triclinic NaLi3S2O8 (P-1) by HSE06 → net moment 0.00 μB per atom